(0001)-oriented LaF₃ surface, ligand transfer F* + MoO2Cl2 → Cl* + MoO2FCl, which hands Cl to a top La atom (originally bonded to 9 F), A = 1.33 nm² per surface cell / r2SCAN+rVV10 / Cl-La distance at the transition state (a bond that the reaction forms): 2.85 Å / Mo-F distance at the transition state (a bond that the reaction forms): 1.92 Å / Mo-Cl distance at the transition state (a bond that the reaction breaks): 3.42 Å / F-La distance at the transition state (a bond that the reaction breaks, shorter of two): 2.69 Å / F-La distance at the transition state (a bond that the reaction breaks, longer of two): 5.31 Å / lower bound on the transition state's imaginary frequency: 53 cm-1